Crystal  Space group  System  Method  Calculated bandgap [eV]
AlBN2  P3m1  -  HSE06@PBE  5.27
AlGaMgO4  #74  (001) in-plane biaxial strain of -1.5%  HSE06@PBE  5.86